First-principles data

formula & case & functional & average distance between the defect Be and its 4 neighbouring P atoms in a supercell of 64 lattice sites sampled at a single k-point [Å] \\
\hline
gallium phosphide & Be incorporated on the Ga sublattice (Be_Ga), charge -1, Td symmetry & HSE06 at r2SCAN's lattice & 2.211 \\